Simulation summary

Q: What does PBEsol+D3(BJ) give for C8H6S2 in No. 14 (+1.5% strain along [001], no Poisson relaxation)?
A: The calculated minimum direct energy gap is 2.736 eV.

Q: What does MACE-MPA-0+D3(BJ) (machine-learned potential) give for LuAlH6 in R-3m?
A: The cell volume per atom is 7.7 Å^3/atom.

Task: estimate the optB86b-vdW result for CrFe2Ni5 in No. 139 (-3% (001) biaxial strain) (remark: doubtful).
Answer: near-Fermi-level density of states (DOS, window half-width ≈ 0.2 eV) 0.965 states/eV per atom, spin polarization P close to the Fermi level -62.84 % and largest atomic spin magnetic moment 2.342 μB

Task: estimate the DD-r2SCANH result for C10H6Tl2F4N4 in No. 12 (at 4 GPa).
Answer: calculated bandgap 3.72 eV